Computed values

formula & space group & case & theory & electron effective mass m* [m_e] \\
\hline
In$_2$Ga$_2$Al$_3$As$_7$ & I$\bar{4}$m2, #119 & on the lattice of In2Ga2Al3P7 & DFT-PBE & 0.11 \\